gaseous CF3CF(O)CF3
functional: ωB97M-V//ωB97X-D3(BJ)
remark: not checked against measurements
IP_ad (cation rearranges during geometry optimization): 7.92 eV

gaseous C6H3F2 (SMILES Fc1c[c]cc(F)c1)
functional: ωB97M-V//ωB97X-D3(BJ)
remark: not checked against measurements
IE_ad: 8.83 eV

gaseous GaBr2(thf), name: dibromo(tetrahydrofuran)gallium
functional: ωB97M-V//ωB97X-D3(BJ)
remark: not checked against measurements
IE_ad: 6.21 eV

gaseous Rh(SiH3), name: (silyl)rhodium
functional: B2GP-PLYP-D3(BJ)//ωB97X-D3(BJ)
remark: not checked against measurements
IP_ad (cation rearranges during geometry optimization): 7.22 eV

gaseous Si(nBu)F, name: butylfluorosilicon
functional: ωB97M-V//ωB97X-D3(BJ)
remark: not checked against measurements
IE_ad: 8.05 eV

gaseous CHF2, name: difluoromethyl radical
functional: CCSD(T)//ωB97X-D3(BJ)
IE_ad: 8.67 eV
electron affinity E(optimized neutral) − E(optimized anion): 0.71 eV

gaseous FeCp(CO)2, name: dicarbonyl(cyclopentadienyl)iron
functional: ωB97M-V//ωB97X-D3(BJ)
IE_ad: 6.82 eV

gaseous WOCl4(AsH3), name: (arsine)tetrachlorooxotungsten
functional: r²SCAN-D4//ωB97X-D3(BJ)
remark: not checked against measurements; DFT may falsely share the charge between the ion's pieces
adiabatic ionisation energy (cation relaxes to weakly associated fragments): 9.01 eV

gaseous BiMe3, name: trimethylbismuth
functional: r²SCAN-D4//ωB97X-D3(BJ)
IE_ad: 7.89 eV

gaseous SI, name: sulfur monoiodide
functional: B2GP-PLYP-D3(BJ)//ωB97X-D3(BJ)
IE_ad: 8.93 eV

gaseous Se(vinyl), name: vinylselenium
functional: PBE0-D3(BJ)//ωB97X-D3(BJ)
remark: not checked against measurements; a ground state's spin is unsure
IP_ad (cation rearranges during geometry optimization): 8.49 eV

gaseous GeFBr, name: bromofluorogermylene
functional: CCSD(T)//ωB97X-D3(BJ)
remark: not checked against measurements
IE_ad: 10.40 eV
electron affinity at the fixed neutral geometry: 1.01 eV
electron affinity E(optimized neutral) − E(optimized anion): 1.23 eV
vertical detachment energy (VDE) of the anion: 1.46 eV

gaseous SbOBr2, name: dibromooxoantimony
functional: r²SCAN-D4//ωB97X-D3(BJ)
remark: not checked against measurements
IP_ad (cation rearranges during geometry optimization): 8.87 eV
electron affinity at the fixed neutral geometry: 3.57 eV
electron affinity E(optimized neutral) − E(optimized anion): 4.03 eV
vertical detachment energy (VDE) of the anion: 4.17 eV

gaseous PtMe, name: methylplatinum
functional: CCSD(T)//ωB97X-D3(BJ)
remark: not checked against measurements; lacks the spin-orbit correction
IE_ad: 8.79 eV

gaseous YCl2(NH3), name: amminedichloroyttrium
functional: ωB97M-V//ωB97X-D3(BJ)
remark: not checked against measurements
IE_ad: 5.54 eV

gaseous CuF(OH), name: fluoro(hydroxo)copper
functional: CCSD(T)//ωB97X-D3(BJ)
remark: not checked against measurements; a ground state's spin is unsure
IE_ad: 11.22 eV

gaseous Ti(NMe2)2(OH)2, name: bis(dimethylamido)dihydroxotitanium
functional: B2GP-PLYP-D3(BJ)//ωB97X-D3(BJ)
remark: not checked against measurements; spin-contaminated
IE_ad: 7.11 eV

gaseous FeOF, name: fluorooxoiron
functional: B2GP-PLYP-D3(BJ)//ωB97X-D3(BJ)
remark: not checked against measurements; the double hybrid and the other functionals disagree; a ground state's spin is unsure; spin-contaminated; an electronic state is unsure
IE_ad: 11.59 eV

gaseous Sc(OH), name: hydroxoscandium
functional: PBE0-D3(BJ)//ωB97X-D3(BJ)
remark: not checked against measurements
IE_ad: 6.10 eV
electron affinity at the fixed neutral geometry: 0.47 eV
electron affinity E(optimized neutral) − E(optimized anion): 0.59 eV
vertical detachment energy (VDE) of the anion: 0.72 eV

gaseous GeBrI3, name: bromotriiodogermane
functional: ωB97M-V//ωB97X-D3(BJ)
remark: not checked against measurements
IP_ad (cation rearranges during geometry optimization): 9.27 eV
electron affinity E(optimized neutral) − E(optimized anion): 2.60 eV

gaseous SiH2Cl, name: chlorosilyl radical
functional: ωB97M-V//ωB97X-D3(BJ)
IE_ad: 7.75 eV
electron affinity E(optimized neutral) − E(optimized anion): 1.93 eV

gaseous NiBr(NH2), name: amidobromonickel
functional: B2GP-PLYP-D3(BJ)//ωB97X-D3(BJ)
remark: not checked against measurements; a ground state's spin is unsure
IE_ad: 9.40 eV

gaseous Si(CH2SiMe3)Cl2, name: dichloro(trimethylsilylmethyl)silicon
functional: ωB97M-V//ωB97X-D3(BJ)
remark: not checked against measurements
IE_ad: 6.57 eV

gaseous AsH2(NEt2), name: (diethylamino)arsine
functional: CCSD(T)//ωB97X-D3(BJ)
remark: not checked against measurements; the ion is at best metastable
IE_ad: 7.60 eV
electron affinity E(optimized neutral) − E(optimized anion): -0.59 eV
vertical detachment energy (VDE) of the anion: 0.90 eV

gaseous NiMe2, name: dimethylnickel
functional: CCSD(T)//ωB97X-D3(BJ)
remark: not checked against measurements; a ground state's spin is unsure; spin-contaminated
IE_ad: 7.49 eV

gaseous ZnBr2, name: zinc dibromide
functional: CCSD(T)//ωB97X-D3(BJ)
remark: not checked against measurements
IE_ad: 10.81 eV
electron affinity at the fixed neutral geometry: 0.40 eV
electron affinity E(optimized neutral) − E(optimized anion): 1.15 eV
vertical detachment energy (VDE) of the anion: 2.37 eV

gaseous Mo(CO)3, name: tricarbonylmolybdenum
functional: ωB97M-V//ωB97X-D3(BJ)
remark: unsure, as CCSD(T) disagrees
IE_ad: 7.71 eV

gaseous GeOF2, name: difluorooxogermanium
functional: r²SCAN-D4//ωB97X-D3(BJ)
remark: not checked against measurements
IE_ad: 11.36 eV
electron affinity at the fixed neutral geometry: 1.14 eV
electron affinity E(optimized neutral) − E(optimized anion): 2.57 eV
vertical detachment energy (VDE) of the anion: 3.66 eV

gaseous Co(NMe2), name: (dimethylamido)cobalt
functional: r²SCAN-D4//ωB97X-D3(BJ)
remark: not checked against measurements; a ground state's spin is unsure
IE_ad: 6.64 eV
electron affinity at the fixed neutral geometry: 0.86 eV
electron affinity E(optimized neutral) − E(optimized anion): 0.95 eV

gaseous SnCl3(OtBu), name: (tert-butoxo)trichlorotin
functional: r²SCAN-D4//ωB97X-D3(BJ)
remark: not checked against measurements; the ion is at best metastable
IE_ad: 9.22 eV

gaseous AuI2, name: gold diiodide
functional: r²SCAN-D4//ωB97X-D3(BJ)
remark: not checked against measurements; a ground state's spin is unsure
IE_ad: 8.75 eV

gaseous WI3, name: tungsten triiodide
functional: ωB97M-V//ωB97X-D3(BJ)
remark: not checked against measurements; a ground state's spin is unsure
IE_ad: 7.84 eV